Calculated properties

When a neutral Pd vacancy defect (site 1 of 5) in ZrPd₁₄In [P4/mmm, tetragonal] (32-site supercell, all Δμ = 0 relative to the elemental phases) is calculated with PET-MAD-S 1.6 (machine-learned potential), the formation energy is 1.44 eV. When Se substituting for S (6-fold site) in ikunolite (Bi₄S₃) (1 out of 12) is calculated with r2SCAN+D3(BJ), the lattice parameter along the a axis is 4.169 Å, the length of lattice vector c is 39.98 Å, the average distance from the dopant site to its 6 nearest neighbors is 3.030 Å and the change in average atomic volume is 0.500 %.